Computed values

| Crystal | Space group | Method | Magnetic moment [μB per atom] |
|---|---|---|---|
| InNiO$_6$Sr$_3$ | C2/c | r2SCAN+U | 0.09 |
| SrPdO(PO4) | C2/c | r²SCAN | 0.00 |
| Ce$_3$K$_3$O$_8$Pu | R-3m | r2SCAN+U | 0.00 |
| F$_6$MoNaRb | P-31c | r2SCAN+U | 0.22 |
| manganese sulfite | P2$_1$/c | r2SCAN+U | 0.00 |
| K3ZrIr2O9 | P63/mmc | r²SCAN | 0.00 |
| V3Ru4Ge | Pmmm | r²SCAN | 0.28 |
| As$_2$CaNiRu | I-4m2 | r²SCAN | 0.08 |
| Bi5CoFe4O15 | P1 | r2SCAN+U | 0.00 |
| F$_6$NiPdZn | P-31c | r2SCAN+U | 0.00 |
| FeMoO4F | P4/nmm | r2SCAN+U | 0.00 |
| Rb4YPu3O12 | I4/mmm | r²SCAN | 0.25 |
| Ba8BiP4 | C2/m | r2SCAN+rVV10 | 0.07 |
| Rb2KWS4 | I-4 | r2SCAN+rVV10 | 0.00 |
| Cl$_6$Cs$_2$LiU | Fm-3m | r2SCAN+U | 0.30 |
| BaV(AsO4)2 | C2/m | r2SCAN+U | 0.00 |
| orthorhombic GdMn$_2$O$_5$ | - | r2SCAN+U | 0.00 |
| Bi$_4$GdO$_8$ | Cm | r²SCAN | 0.00 |
| copper chromium diselenide | R3m | r²SCAN | 0.00 |
| La2ScCu | P4mm | r²SCAN | 0.00 |
| FeNi$_6$Rh | P4/mmm | r²SCAN | 1.08 |
| AgIn$_6$Sc$_5$ | Immm | r²SCAN | 0.00 |
| RbZnPuF6 | Imma | r2SCAN+U | 0.56 |
| AmLa$_6$O$_{12}$ | R-3 | r²SCAN | 0.00 |